Calculated properties

the reaction CH2CHO* → CHCHO* + H* on Cu(111) | rev-vdW-DF2 | C–H distance in the transition state, breaking bond 1.76 Å | magnitude of the imaginary frequency at the transition state in the rigid-slab approximation 997 cm-1 | transition-state net Bader charge of the adsorbate -0.80 e | zero-point vibrational energy correction to the forward reaction barrier -0.18 eV
Zn-doped wurtzite AlN with 6.25% cation substitution and compensating N vacancies on 2.08% of N sites, zero stress, single Al45Zn3N47 SQS, homogeneous polarization switching via the nonpolar h-BN-like phase | HSE06 on r2SCAN+rVV10 geometries (remark: not checked against measurements) | transition-state energy for polarization switching, relative to the initial polar state 193.5 meV per formula unit
bcc Mo Σ3 (111)[1-10] symmetric tilt grain boundary containing Zn solute, 1 solute atom per 0.69 nm² | RPBE (remark: only its sign in r2SCAN was checked against measurements) | Δ(2γ_int) per solute atom in the Rice-Wang model, solute at its most stable site on either fracture surface (negative = embrittling) -0.92 eV
monoclinic zirconium oxide (P21/c), Zr-site Sn, spin-1/2 center with charge +1 and roughly C1 symmetry | r2SCAN on HSE06 geometries | net unpaired spin on all oxygen atoms combined 1.05 electrons | net unpaired spin on all tin atoms combined -0.01 electrons | net unpaired spin on all zirconium atoms combined -0.05 electrons
the aqueous cleavage of the Si-Sn bond of SiH2(OH)-SnH3 (a cluster model of SiGeSn) by HF, 3 further explicit waters, etchant at 1 mol/L, associative path | ωB97M-V/SMD//B3LYP-D4 (remark: this method missed its lab check) | Gibbs free energy of activation ΔG‡ at 25 °C for the greatest climb from the reactants or any previously reached minimum 55.9 kJ mol⁻¹ | lg(k/s⁻¹) per bond from Eyring theory at 25 °C and c(etchant) = 1 mol/L 3.0 | log_10 of the per-bond second-order Eyring rate constant (M⁻¹ s⁻¹) at 25 °C in the dilute limit 3.0
non-crystalline In-Ga oxide of metal composition In:Ga = 1:2, In atom (neighbours O at 2.08, 2.14, 2.20, 2.30 and 2.57 Å; H at 1.77 Å; nearest metal Ga at 3.05 Å; 1.77 Å from the defect) at an O vacancy holding one H (charge -1; as H on metal; the missing O was bonded to 4 In; nearest metals In at 2.0 Å, In at 2.1 Å, In at 2.2 Å, In at 2.8 Å and Ga at 3.3 Å) | r2SCAN ΔSCF (remark: not checked against measurements; a learned potential made the glass; metals trap two of the electrons, and in HSE06 such forms are almost never as stable as charge +1; without the cell's charged background, about 0.2 eV higher per unit of positive charge) | In 3d chemical shift in binding energy, referenced to the average of all In sites in the defect-free film -0.34 eV
product complex of the gas-phase reaction Hf(N(CH3)2)4 + SiH3NHSiH3 → Hf(N(SiH3)2)(N(CH3)2)3 + HN(CH3)2, singlet; second reactant: a molecular model of an imide bridge; surface modeled: silicon nitride | ωB97M-V//ωB97X-D3(BJ) (remark: not checked against measurements) | H − H(separated reactants) at 298 K -107.0 kJ mol⁻¹
α-quartz SiO2 (P3221), vacancy of Si, net spin 0 μB at charge -2 and 1 μB at charge -3 | HSE06 (remark: a lower electronic state was found; an unsure charge correction; one vibration describes it poorly; such barriers missed their lab check, and real ones can be far lower) | classical e⁻ capture barrier (CCD curve crossing, q_initial = -2) 0.25 eV